First-principles data

formula & symmetry & functional & energy of formation [eV/atom] \\
\hline
Pd$_6$NiIn$_5$ & Immm & PET-OMat-S (machine-learned potential) & -0.42 \\